First-principles data

molybdenum(VI) oxide-II, Bi-on-Mo substitution (Bi<sub>Mo</sub>), 1 in 8 by HISS -> computed largest E<sub>g</sub> near the Fermi energy 3.359 eV, computed energy gap between occupied and unoccupied states 3.359 eV, total magnetic moment per cell 1 μ_B, maximum local spin moment 0.918 μ_B [experimental value: undoped MoO3 (Pnma): band gap 2.9 eV (crystalline)]
monoclinic Sr<sub>2</sub>NiPoO<sub>6</sub> [C2/m, #12] by HSE06 (remark: doubtful: the cell isn't fully relaxed) -> computed largest E<sub>g</sub> near the Fermi energy 0.375 eV, computed energy gap between occupied and unoccupied states 0.375 eV